| Compound | Case | Functional | Remark | ¹⁷O quadrupole coupling C_Q (eQV_zz/h) [MHz] | η (EFG) |
|---|---|---|---|---|---|
| a-InGaZnO<sub>4</sub> cooled at a rate of 270 × 10¹² K/s | O atom (bonded to 1 In, 1 Ga and 1 Zn; 2.74 Å from the defect) at an O vacancy holding one H (charge +1; as H on metal; the missing O was bonded to 2 In and 2 Zn; nearest metals In at 1.9 Å, In at 2.4 Å, Zn at 2.8 Å, Zn at 2.8 Å and Zn at 3.0 Å) | r²SCAN | such values missed their lab check; a learned potential made the glass | 6.10 | 0.40 |